Compound, Space group, Functional, Result
BaBi2Al4O12, I4/m, r2SCAN, principal EFG component V_zz at the Ba site 15.2 ×10²¹ V/m²; electric field gradient asymmetry η at the barium nucleus 0.00; magnitude of the Ba quadrupole coupling constant 86.8 MHz; highest Ba NQR frequency 43.4 MHz; principal EFG component V_zz at the Bi site 14.1 ×10²¹ V/m²; electric field gradient asymmetry η at the bismuth nucleus 0.70
CsBrF2, R-3m, r2SCAN, principal EFG component V_zz at the Cs site 12.2 ×10²¹ V/m²; electric field gradient asymmetry η at the cesium nucleus 0.00; magnitude of the Cs quadrupole coupling constant 1.01 MHz; highest Cs NQR frequency 0.217 MHz; principal EFG component V_zz at the Br site 145 ×10²¹ V/m²; electric field gradient asymmetry η at the bromine nucleus 0.00
Na3Ag3CuCl8, C2/m, r2SCAN+U, principal EFG component V_zz at the Cu site -16.4 ×10²¹ V/m²; electric field gradient asymmetry η at the copper nucleus 0.01; magnitude of the Cu quadrupole coupling constant 87.1 MHz; highest Cu NQR frequency 43.6 MHz
Nb2MoRh, P4/mmm, r2SCAN, principal EFG component V_zz at the Nb site 2.33 ×10²¹ V/m²; electric field gradient asymmetry η at the niobium nucleus 0.84; magnitude of the Nb quadrupole coupling constant 18.0 MHz; highest Nb NQR frequency 2.82 MHz; principal EFG component V_zz at the Mo site -7.33 ×10²¹ V/m²; electric field gradient asymmetry η at the molybdenum nucleus 0.00
Pd2InTe3, P-3m1, r2SCAN+rVV10, principal EFG component V_zz at the In site -3.30 ×10²¹ V/m²; electric field gradient asymmetry η at the indium nucleus 0.00; magnitude of the In quadrupole coupling constant 61.6 MHz; highest In NQR frequency 10.3 MHz; principal EFG component V_zz at the Te site -6.88 ×10²¹ V/m²; electric field gradient asymmetry η at the tellurium nucleus 0.18
Sc3CoAl3Si2, P-62m, r2SCAN, principal EFG component V_zz at the Sc site 1.06 ×10²¹ V/m²; electric field gradient asymmetry η at the scandium nucleus 0.30; magnitude of the Sc quadrupole coupling constant 5.62 MHz; highest Sc NQR frequency 1.19 MHz; principal EFG component V_zz at the Co site 2.21 ×10²¹ V/m²; electric field gradient asymmetry η at the cobalt nucleus 0.00
NaCrP2S7, C2, r2SCAN, principal EFG component V_zz at the Na site -0.60 ×10²¹ V/m²; electric field gradient asymmetry η at the sodium nucleus 0.33; magnitude of the Na quadrupole coupling constant 1.51 MHz; highest Na NQR frequency 0.771 MHz; principal EFG component V_zz at the Cr site -1.26 ×10²¹ V/m²; electric field gradient asymmetry η at the chromium nucleus 0.00
GaVF6, R-3, r2SCAN+U, principal EFG component V_zz at the Ga site -0.40 ×10²¹ V/m²; electric field gradient asymmetry η at the gallium nucleus 0.00; magnitude of the Ga quadrupole coupling constant 1.66 MHz; highest Ga NQR frequency 0.830 MHz; principal EFG component V_zz at the V site 8.17 ×10²¹ V/m²; electric field gradient asymmetry η at the vanadium nucleus 0.00
LaPdAgAl2, P4/nmm, r2SCAN, principal EFG component V_zz at the La site 2.59 ×10²¹ V/m²; electric field gradient asymmetry η at the lanthanum nucleus 0.00; magnitude of the La quadrupole coupling constant 12.9 MHz; highest La NQR frequency 2.77 MHz; principal EFG component V_zz at the Pd site 2.88 ×10²¹ V/m²; electric field gradient asymmetry η at the palladium nucleus 0.00
Bi2CuMnSe5, Cmc21, r2SCAN+rVV10, principal EFG component V_zz at the Cu site 0.86 ×10²¹ V/m²; electric field gradient asymmetry η at the copper nucleus 0.73; magnitude of the Cu quadrupole coupling constant 4.58 MHz; highest Cu NQR frequency 2.49 MHz; principal EFG component V_zz at the Mn site 0.94 ×10²¹ V/m²; electric field gradient asymmetry η at the manganese nucleus 0.11
Sr4As2Te, Fd-3m, r2SCAN+rVV10, principal EFG component V_zz at the Sr site -2.23 ×10²¹ V/m²; electric field gradient asymmetry η at the strontium nucleus 0.00; magnitude of the Sr quadrupole coupling constant 16.5 MHz; highest Sr NQR frequency 2.74 MHz; principal EFG component V_zz at the As site -4.11 ×10²¹ V/m²; electric field gradient asymmetry η at the arsenic nucleus 0.00
FrCoS2, Immm, r2SCAN+rVV10, principal EFG component V_zz at the Fr site 12.9 ×10²¹ V/m²; electric field gradient asymmetry η at the francium nucleus 0.29; principal EFG component V_zz at the Co site -8.14 ×10²¹ V/m²; electric field gradient asymmetry η at the cobalt nucleus 0.02; magnitude of the Co quadrupole coupling constant 82.7 MHz; highest Co NQR frequency 17.7 MHz
Lu2PoO2, I4/mmm, r2SCAN, principal EFG component V_zz at the O site 0.50 ×10²¹ V/m²; electric field gradient asymmetry η at the oxygen nucleus 0.00; magnitude of the O quadrupole coupling constant 0.307 MHz; highest O NQR frequency 0.092 MHz
BaSrMnCu2As2O2, I4mm, r2SCAN, principal EFG component V_zz at the Ba site -5.16 ×10²¹ V/m²; electric field gradient asymmetry η at the barium nucleus 0.00; magnitude of the Ba quadrupole coupling constant 29.4 MHz; highest Ba NQR frequency 14.7 MHz; principal EFG component V_zz at the Sr site 0.25 ×10²¹ V/m²; electric field gradient asymmetry η at the strontium nucleus 0.00
LiAg3Np2S6, C2/m, r2SCAN, principal EFG component V_zz at the Li site 0.022 ×10²¹ V/m²; electric field gradient asymmetry η at the lithium nucleus 0.66; magnitude of the Li quadrupole coupling constant 0.021 MHz; highest Li NQR frequency 0.011 MHz
TlMgVBr6, C2, r2SCAN+U+rVV10, principal EFG component V_zz at the Tl site -4.72 ×10²¹ V/m²; electric field gradient asymmetry η at the thallium nucleus 0.24; principal EFG component V_zz at the Mg site 0.175 ×10²¹ V/m²; electric field gradient asymmetry η at the magnesium nucleus 0.47; magnitude of the Mg quadrupole coupling constant 0.843 MHz; highest Mg NQR frequency 0.243 MHz